{"compound": "B3Se2S3I4", "space_group": "P2/m", "method": "r2SCAN+rVV10", "total magnetic moment per atom [Bohr magnetons per atom]": 0.00}
{"compound": "WOF2", "space_group": "Ima2", "method": "r2SCAN+rVV10", "calculated minimum vertical gap between the valence and conduction bands [eV]": 0.65}